Simulation summary

Hf6Al2N (Fm-3m), (111) surface, 10.0 Å film; DFT-r2SCAN; mean distance to the nearest neighbour: 2.396 Å; distance between the film's outermost nuclei: 7.602 Å; shortest distance between two atoms: 2.172 Å